Calculated properties

Q: What does transition-state theory on r²SCAN+rVV10 give for the reaction GeH2(g) + H* → GeH3* (insertion in a surface bond) at a surface Si atom at a step's edge on H-covered Si(001)-2×1 with unrebonded SB steps (4.73 nm² cell) (remark: not checked against measurements)?
A: The log₁₀ of the first-order rate constant for reaction from the adsorbed state, in s⁻¹, at 400 °C is 10.8, the log₁₀ of the first-order rate constant for reaction from the adsorbed state, in s⁻¹, at 600 °C is 11.2, the log₁₀ of the first-order rate constant for reaction from the adsorbed state, in s⁻¹, at 800 °C is 11.4 and the log₁₀ of the first-order rate constant for reaction from the adsorbed state, in s⁻¹, at 1000 °C is 11.6.

Task: estimate the transition-state theory on HSE06-D3(BJ)//r²SCAN+rVV10 result for the etch step (*Ge)2(*GeH)Si(OH) + H2O(g) + H2O(g) → (*Ge)(*GeH)Si(OH)2 + *GeH + H2O(g) (H2O breaking the Si-Ge back bond, with a second H2O as the proton's relay) on H-covered Si0.5Ge0.5(100) surface (2×1, 1 H on each dimer atom) (Si site with initial bond lengths Si-O 1.66 Å and Si-Ge 2.39, 2.39, 2.46 Å, breaking the 2.39 Å bond, 1.22 nm² cell) (remark: r2SCAN+rVV10 missed its lab check on barriers; one random arrangement of the alloy).
Answer: base-10 logarithm of the first-order rate constant in s⁻¹ for reaction of the adsorbed reactant at 25 °C -12.9, base-10 logarithm of the first-order rate constant in s⁻¹ for reaction of the adsorbed reactant at 250 °C -2.7 and base-10 logarithm of the first-order rate constant in s⁻¹ for reaction of the adsorbed reactant at 600 °C 2.7